gaseous RhBr(CO)3⁺, doublet, cation of: bromotricarbonylrhodium; ωB97X-D3(BJ); zero-point energy E_ZP: 0.700 eV; lowest harmonic vibrational wavenumber: 50 cm^-1; ω_max (harmonic): 2340 cm^-1
gaseous TaCl2I, name: dichloroiodotantalum; ωB97X-D3(BJ) (remark: a ground state's spin is unsure); zero-point energy E_ZP: 0.076 eV
gaseous Ru(Me-amd)(CO), name: carbonyl(N,N'-dimethylacetamidinato)ruthenium; ωB97X-D3(BJ); zero-point energy E_ZP: 3.811 eV
gaseous RuI2⁺, sextet, cation of: ruthenium diiodide; ωB97X-D3(BJ) (remark: a ground state's spin is unsure); zero-point energy E_ZP: 0.036 eV
gaseous TiPhCl3⁺, doublet, cation of: trichloro(phenyl)titanium; ωB97X-D3(BJ); zero-point energy E_ZP: 2.547 eV
gaseous Ga(NH2)2, name: diamidogallium; ωB97X-D3(BJ); zero-point energy E_ZP: 1.359 eV; lowest harmonic vibrational wavenumber: 169 cm^-1; ω_max (harmonic): 3684 cm^-1
gaseous GaCl(NMe3)⁻, doublet, anion of: chloro(trimethylamine)gallium; ωB97X-D3(BJ) (remark: more diffuse functions might bind the anion more; the ion is at best metastable); zero-point energy E_ZP: 3.347 eV
gaseous Mg(EtCp), name: (ethylcyclopentadienyl)magnesium; ωB97X-D3(BJ); zero-point energy E_ZP: 3.838 eV
gaseous Mg(SiH3)2⁻, doublet, anion of: bis(silyl)magnesium; ωB97X-D3(BJ); zero-point energy E_ZP: 1.250 eV
gaseous GeH(OMe)⁻, doublet, anion of: hydrido(methoxo)germanium; ωB97X-D3(BJ); zero-point energy E_ZP: 1.260 eV; lowest harmonic vibrational wavenumber: 84 cm^-1; ω_max (harmonic): 2985 cm^-1
gaseous BH2Ph⁻, doublet, anion of: phenylborane; ωB97X-D3(BJ); zero-point energy E_ZP: 2.962 eV
gaseous BH(OMe), name: hydrido(methoxo)boron; ωB97X-D3(BJ); zero-point energy E_ZP: 1.440 eV; lowest harmonic vibrational wavenumber: 125 cm^-1; ω_max (harmonic): 3161 cm^-1
gaseous NiOCl⁻, triplet, anion of: chlorooxonickel; ωB97X-D3(BJ); zero-point energy E_ZP: 0.093 eV
gaseous GaMe3(AsH3), name: (arsine)trimethylgallium; ωB97X-D3(BJ); zero-point energy E_ZP: 3.583 eV
gaseous BCl(AsH3), name: (arsine)chloroboron; ωB97X-D3(BJ) (remark: the neutral has a lower form); zero-point energy E_ZP: 0.698 eV; lowest harmonic vibrational wavenumber: 43 cm^-1; ω_max (harmonic): 2292 cm^-1
gaseous Ru(CO)3(NMe3), name: tricarbonyl(trimethylamine)ruthenium; ωB97X-D3(BJ); zero-point energy E_ZP: 4.071 eV
gaseous SiO2, name: silicon dioxide; ωB97X-D3(BJ); zero-point energy E_ZP: 0.194 eV
gaseous SF4Cl⁺, singlet, cation of: chlorotetrafluorosulfur; ωB97X-D3(BJ); zero-point energy E_ZP: 0.447 eV; lowest harmonic vibrational wavenumber: 160 cm^-1; ω_max (harmonic): 1045 cm^-1
gaseous ZnH(NiPr2), name: (diisopropylamido)hydridozinc; ωB97X-D3(BJ); zero-point energy E_ZP: 5.488 eV
gaseous Rh(C5Me5)(CO)2, name: dicarbonyl(pentamethylcyclopentadienyl)rhodium; ωB97X-D3(BJ); zero-point energy E_ZP: 6.558 eV
gaseous WCl3(OH)⁻, quartet, anion of: trichloro(hydroxo)tungsten; ωB97X-D3(BJ); zero-point energy E_ZP: 0.458 eV; lowest harmonic vibrational wavenumber: 60 cm^-1; ω_max (harmonic): 3798 cm^-1
gaseous FeH⁻, quintet, anion of: iron monohydride; ωB97X-D3(BJ); zero-point energy E_ZP: 0.084 eV; harm. freq.: 1361 cm^-1
gaseous SiF3(OSiMe3)⁺, doublet, cation of: trifluoro(trimethylsiloxy)silane; ωB97X-D3(BJ); zero-point energy E_ZP: 3.372 eV
gaseous AlMe2(O2CH), name: (formato)dimethylaluminium; ωB97X-D3(BJ); zero-point energy E_ZP: 2.625 eV
gaseous TaMe⁺, quartet, cation of: methyltantalum; ωB97X-D3(BJ); zero-point energy E_ZP: 0.904 eV; lowest harmonic vibrational wavenumber: 415 cm^-1; ω_max (harmonic): 3105 cm^-1
gaseous ZrCl4(AsH3), name: (arsine)tetrachlorozirconium; ωB97X-D3(BJ); zero-point energy E_ZP: 0.819 eV
gaseous NiCl2(OMe2)⁺, doublet, cation of: dichloro(dimethyl ether)nickel; ωB97X-D3(BJ) (remark: a ground state's spin is unsure); zero-point energy E_ZP: 2.309 eV
gaseous SiH4⁺, doublet, rearranged, cation of: silane; ωB97X-D3(BJ); zero-point energy E_ZP: 0.789 eV; lowest harmonic vibrational wavenumber: 277 cm^-1; ω_max (harmonic): 3786 cm^-1
gaseous AsH2Me⁺, doublet, cation of: methylarsine; ωB97X-D3(BJ); zero-point energy E_ZP: 1.429 eV; lowest harmonic vibrational wavenumber: 154 cm^-1; ω_max (harmonic): 3207 cm^-1
gaseous AlMe(SiMe3), name: methyl(trimethylsilyl)aluminium; ωB97X-D3(BJ); zero-point energy E_ZP: 3.997 eV
gaseous P(tBu)Cl2⁺, doublet, cation of: (tert-butyl)dichlorophosphine; ωB97X-D3(BJ); zero-point energy E_ZP: 3.450 eV
gaseous MeCH=NH, name: ethanimine; ωB97X-D3(BJ); zero-point energy E_ZP: 1.881 eV; lowest harmonic vibrational wavenumber: 186 cm^-1; ω_max (harmonic): 3494 cm^-1